Simulation summary

Formula  Space group  Case  Functional  Remark  Result  experiment
AlSe  -  nanosheet, uniaxial Δa/a0 = +1.5%, with a the shortest lattice vector  GLLB-SC  -  harmonic average of the effective mass of holes over crystal directions 0.790 m0  -
tetragonal PbTiO3  P4mm  -  DFT (PBEsol)  -  bulk elastic modulus 81 GPa  bulk modulus 85.7 GPa (tetragonal perovskite, X-ray diffraction)
tetragonal AgScRb2Br6  P4/mmm  P4/mmm atomic arrangement with 67% mixed pairs  TPSS  doubtful: it includes the strain energy of another functional's geometry  E − E(Fm-3m ordering) 16.41 meV/atom  -
trigonal AlInN2  P3m1  -  BLYP+D3  -  calculated bandgap energy 0.54 eV  Al0.5In0.5N (alloy, wurtzite, P63mc): optical gap 2.56 eV (film, sputtered on sapphire, degenerate n-type 10^20-10^21 cm-3, Burstein-Moss shifted)
BiSbS3  -  sheet, on the lattice of BiSbSe3  WC  doubtful  ionization potential 6.23 eV  -
HgZnS2  R3m  -  HSE06 hybrid DFT  -  calculated smallest valence-to-conduction band gap at the same k-point 1.161 eV  -
orthorhombic NbTaCrC3  Amm2  non-spin-polarized  DFT (PBEsol)  -  volume 10.2 Å3/atom  -
CaF2-type Al2Pt  -  -  r2SCAN meta-GGA  -  lattice constant a 5.901 Å; theoretical density 8.049 g/cc; mean nearest-neighbor separation 2.555 Å  a = 5.92 Å (cF12), density 7.963 g/cm³ (X-ray)